Simulation summary

Within GGA-PBEsol, the (110) surface of NaO3 (Imm2) (13.4 Å film) (remark: doubtful: the cells may differ in a second way, such as a distortion that only some of them made, so their differences needn't come from the stated change) is found to have a γ_surf of 0.1 J m⁻². Within r2SCAN+SOC, the (001) surface of KAuCl4 (P21/c) (6.0 Å film) (remark: doubtful: it includes the strain energy of another functional's geometry) is found to have a γ_surf of 0.1 J m⁻². The (110) surface of Sr2MgSb2 (Cmc21) (9.2 Å film) was studied in HSEsol (remark: doubtful: it includes the strain energy of another functional's geometry), where its γ_surf equals 0.8 J m⁻². Within SevenNet-0 (machine-learned potential), the (001) facet of orthorhombic Al1 Ca1 Ga2 (Pnma, no. 62) (16.7 Å film) is found to have a γ_surf of 0.6 J m⁻². Within HSEsol, the (11-20) facet of rhombohedral Au2 Bi1 In2 Sn1 (R3m, no. 160) (9.3 Å film) (remark: doubtful: it includes the strain energy of another functional's geometry) is found to have a γ_surf of 0.7 J m⁻². The (001) surface of NaScGe2O6 (C2/c) (8.0 Å film) was studied in r2SCAN+D3(BJ)-ATM, where its γ_surf equals 1.4 J m⁻². Within SevenNet-0 (machine-learned potential), the (11-20) surface of PdGaO2 (R-3m) (7.3 Å film) is found to have a γ_surf of 0.8 J m⁻². Within HSE, the (100) facet of orthorhombic Lu1 O3 Sc1 (Pnma, no. 62) (8.4 Å film) is found to have a γ_surf of 1.4 J m⁻².